Task: estimate the BEEF-vdW on rev-vdW-DF2 geometries result for an ordered monolayer of the carboxylic acid C13H10O2 (R-COOH → RCOO* + ½ H2, R = biphenyl-4-yl) on bare Co(0001) (4.76 molecules per nm², 2 per cell) (remark: this kind of calculation missed its lab check; such changes were mostly too negative).
Answer: coating-induced work function change -1.66 eV

Q: What does r²SCAN with half a core hole give for an O atom (of a hydroxyl; neighbours Ga at 1.87 Å (which has 4 O), In at 2.20 Å (5 O); H at 0.975 Å; 0.97 Å from the defect) at interstitial H (charge +1; as a hydroxyl; nearest metals Ga at 2.4 Å, In at 2.6 Å, Ga at 2.7 Å, Zn at 2.9 Å and Ga at 3.2 Å) in amorphous oxide with a metal composition of In:Ga:Zn = 1:3:2 (1 eV line broadening, absolute energy scale set by the measured peak of ZnO) (remark: not checked against measurements; a learned potential made the glass)?
A: The oxygen K-edge photoabsorption cross section at peak 1 of 3 is 1.37 Mb, the oxygen K-edge photoabsorption cross section at peak 2 of 3 is 1.13 Mb and the O K-edge absorption cross section at the 3rd of 3 peaks is 0.55 Mb.

Task: estimate the r2SCAN meta-GGA result for Cu on La's site in hexagonal La2O3 [P-3m1] (charge -2) (remark: such values missed their lab check).
Answer: initial-state ΔBE(O 1s) vs. defect-free crystal (single atom at r = 4.1 Å from defect center) -0.13 eV and initial-state ΔBE(O 1s) vs. defect-free crystal (single atom at r = 4.2 Å from defect center) -0.17 eV

Task: estimate the transition-state theory on RPBE with PBEsol's prefactor result for a single antimony adatom at an A-type step, with its square microfacet, on Ru(0001) (remark: the same calculation in r2SCAN+rVV10 missed its lab check on barriers; the prefactor is assumed, and may be tenfold off).
Answer: Γ_ex per path for step descent at 25 °C 0.068 s⁻¹, Γ_ex per path for step descent at 100 °C 34 s⁻¹, Γ_ex per path for step descent at 250 °C 41000 s⁻¹ and Γ_ex per path for step descent at 400 °C 2.1e+06 s⁻¹

Q: What does PBEsol on HSE06 geometries give for the gallium–molybdenum complex (Ga_In–Mo_In) in c-In₂O₃ (charge +2, spin 1/2, on the In site with 6 O at a mean 2.19 Å and the In site with 6 O at a mean 2.19 Å, about C1 symmetry, nucleus: In with 6 O at 2.12 to 2.29 Å, 3.38 Å from the atom with the most spin)?
A: The ¹¹⁵In nuclear quadrupole coupling constant is 122 MHz and the spin density integrated over the atom's Voronoi cell is 0.016 electrons.

Q: What does harmonic transition-state theory on rev-vdW-DF2 give for Rh(acac)(CO)₂(a) → Rh(acac)(CO)(a) + CO(a) over Rh(211) carrying a preadsorbed Si layer of 4.5 per nm² (1.78 nm² cell, acac: acetylacetonate) (remark: this method missed its lab check on clean surfaces' barriers; may be too fast, as any rise to the separated fragments isn't counted)?
A: The decadic logarithm of the forward rate coefficient in s⁻¹ at 200 °C is 3.9, the decadic logarithm of the forward rate coefficient in s⁻¹ at 300 °C is 5.3, the decadic logarithm of the forward rate coefficient in s⁻¹ at 400 °C is 6.2 and the log10 of the reactive sticking probability at 300 °C is 0.0.

Q: What does r²SCAN+rVV10 give for the reaction Zr(OiPr)* + 3 F* → ZrF3(OiPr)(g) at the added Zr atom (originally bonded to 6 F) on β-ZrF₄(100) plus one ZrF₄ formula unit (simulation cell with a 1.54 nm² cross-section parallel to the surface) (remark: not checked against measurements)?
A: The etch product desorption energy is 2.46 eV.

Q: What does rev-vdW-DF2 give for the band of the antisymmetric C-H stretch of CH3 bonded to N (the higher in wavenumber of 2 such; 2 modes per cell) at the reacting site after the step O-Mo(NMe2)3* → O-MoH(NMe2)2* + MeN=CH2 (earlier: Mo(NMe2)4 binds at O-H and loses NMe2 as HNMe2) on α-cristobalite SiO2(101) with 4.9 single silanols per nm² (1.6 nm² cell) (remark: not checked against measurements; the product may have lower forms)?
A: The integrated IR absorption intensity per cell, polarised along the surface normal is 1.7 km/mol.

Task: estimate the LC-ωPBE-D3(BJ)/SMD//B3LYP-D4 result for Si–O bond cleavage in SiF₃-OZr(OH)₃ (zirconium silicate cluster model) by HF₂⁻ in aqueous solution (3 added explicit waters, c(etchant) = 1 mol/L, along the associative path) (remark: this method missed its lab check; the change with temperature is unreliable; the metal has fewer neighbors than in many solids, so may react far more easily than its film; the metal may hold too few waters; forms with a further bridge, which can be much lower, were left out).
Answer: log10 of the Eyring rate constant per bond (s⁻¹) at 80 °C and 1 M etchant 4.3

Q: What does r2SCAN meta-GGA give for an O atom (bonded to 1 In and 3 Ga; to 1 In and 2 Ga without the defect; 3.20 Å from the defect) at interstitial H (charge -1; as a hydroxyl; nearest metals Ga at 2.6 Å, In at 2.7 Å, Ga at 2.8 Å, Ga at 3.1 Å and Ga at 3.2 Å) in amorphous indium gallium oxide with an atomic In:Ga ratio of 1:5 (remark: not checked against measurements; a learned potential made the glass; metals trap two of the electrons, and in HSE06 such forms are almost never as stable as charge +1; includes a lasting rearrangement of the glass; without the cell's charged background, about 0.2 eV higher per unit of positive charge; with the core hole its sign may differ)?
A: The initial-state O 1s core-level binding energy shift relative to the O average in the defect-free film is -0.58 eV and the O 1s BE shift (initial state only, same atom, defective minus pristine) is -0.29 eV.

Q: What does transition-state theory on HSE06-D3(BJ)//r²SCAN+rVV10 give for the etch step H2O2(g) → H2O (near the surface, with no covalent bond to it) + O (on a further Ge and its neighbour Ge), with the surface's Ge-Ge and Ge-Ge parted (the first reaction of H2O2 near the Ge-Ge back bond of (*Ge)(*Si)(*SiH)GeH) on Si₀.₅Ge₀.₅(100)(2×1) with two H per dimer (one on each atom) (near the site: one Ge that starts bonded to Si at 2.38, Ge at 2.44, Ge at 2.44 and Ge at 2.46 Å, 1.22 nm² cell) (remark: r2SCAN+rVV10 missed its lab check on barriers; another bond may react more easily; one random arrangement of the alloy)?
A: The log10 of the reaction rate per free site in s⁻¹ from the gas phase at 1 Torr and 25 °C is -12.4, the log10 of the reaction rate per free site in s⁻¹ from the gas phase at 1 Torr and 250 °C is -5.7, the log10 of the reaction rate per free site in s⁻¹ from the gas phase at 1 Torr and 600 °C is -1.9, the base-10 logarithm of the first-order rate constant in s⁻¹ for reaction of the adsorbed reactant at 25 °C is -6.8, the base-10 logarithm of the first-order rate constant in s⁻¹ for reaction of the adsorbed reactant at 250 °C is 1.3 and the base-10 logarithm of the first-order rate constant in s⁻¹ for reaction of the adsorbed reactant at 600 °C is 5.6.

Task: estimate the HISS result for lanthanum on the hafnium site (La_Hf) in o-HfO₂ [Pca2₁] (μ_tot(q = +2) = 3 μB, μ_tot(q = +1) = 2 μB) (remark: the same atoms are lower as another defect; the spin is unsure; such values missed their lab check).
Answer: ΔE_rel at q = +2, initial geometry q = +1 1.27 eV, electron–phonon coupling strength (Huang–Rhys factor) in charge state +2, from the geometry of charge state +1 38, ħΩ (charge +2, +2/+1 configuration coordinate) 29 meV, ΔE_rel at q = +1, initial geometry q = +2 1.48 eV, electron–phonon coupling strength (Huang–Rhys factor) in charge state +1, from the geometry of charge state +2 43 and ħΩ (charge +1, +2/+1 configuration coordinate) 30 meV

Q: What does r²SCAN+rVV10 give for the etch step *PdCl + *Cl → PdCl2(g) (the Pd is an adatom, and takes Cl from the terrace) on Pd(111) with 3.8 Cl/nm² on the terrace (simulation cell with a 1.05 nm² cross-section parallel to the surface) (remark: not checked against measurements; r2SCAN+rVV10's magnetism here may be an artefact; the open-shell product is less sure; the saddle may be that of another motion)?
A: The largest cumulative energy rise from any state to a later one on the reaction and desorption pathway is 3.98 eV.

Task: estimate the harmonic transition-state theory on RPBE//rev-vdW-DF2 result for the bond-breaking step MoCl₅* → MoCl₄* + chlorine adatom on molybdenum (321) with a preadsorbed CO density of 7.2 nm⁻² (1.11 nm² of surface per periodic cell) (remark: the layer rearranges into a higher form than its reference, and a lower one may exist; it may split as it lands; may be too fast, as any rise to the separated fragments isn't counted).
Answer: decadic logarithm of the forward rate coefficient in s⁻¹ at 200 °C 9.6, decadic logarithm of the forward rate coefficient in s⁻¹ at 300 °C 10.1 and decadic logarithm of the forward rate coefficient in s⁻¹ at 400 °C 10.5

Task: estimate the PBE0-D3(BJ)/SMD//B3LYP-D4 result for HF-induced cleavage of the Si-C bond of SiF₃-CH₂NH₂ in water (cluster model of an as-deposited or plasma-treated low-k film) (3 added explicit waters, c(etchant) = 1 mol/L, along the associative path) (remark: this method missed its lab check).
Answer: free energy of the product complex with respect to the isolated reactants at 25 °C -166.8 kJ/mol

Q: What does r²SCAN+rVV10 give for ZB AlN containing 12.5% lithium and 25% hafnium (cation basis) (fully relaxed, single Al₃₀Hf₁₂Li₆N₄₈ SQS)?
A: The effective coordination number of aluminum is 3.8, the average bond length of Al is 1.898 Å, the effective coordination number of lithium is 3.6, the average bond length of Li is 2.068 Å, the effective coordination number of hafnium is 3.9 and the average bond length of Hf is 2.039 Å.